Computed values

| formula | system | method | remark | result |
|---|---|---|---|---|
| monoclinic hafnium(IV) oxide | F at the O position paired with an O-site vacancy (F_O–V_O), defect charge +1, O sites with CN = 4 (host O–Hf 2.14–2.25 Å) and CN = 3 (host O–Hf 2.04–2.14 Å) | DFT (r2SCAN) | - | Hf Bader charge (one atom, 3.6 Å from the defect center) 2.66 e; O Bader charge (one atom, 3.8 Å from the defect center) -1.35 e; O Bader charge (one atom, 3.9 Å from the defect center) -1.31 e; O Bader charge (one atom, 4.6 Å from the defect center) -1.34 e; O Bader charge (one atom, 5.5 Å from the defect center) -1.34 e |
| 2×1-reconstructed Si(001) with rebonded SB steps, otherwise H-terminated | reaction Si2H6(g) → Si2H5* + H* (dissociative adsorption) at two neighbouring rebonded atoms at a step's foot (bare Si and bare Si), lateral cell area of 4.73 nm² | r²SCAN+rVV10 | not checked against measurements | adsorption energy prior to reaction, negative for binding -0.40 eV; energy of the product relative to the separated reactants -2.60 eV |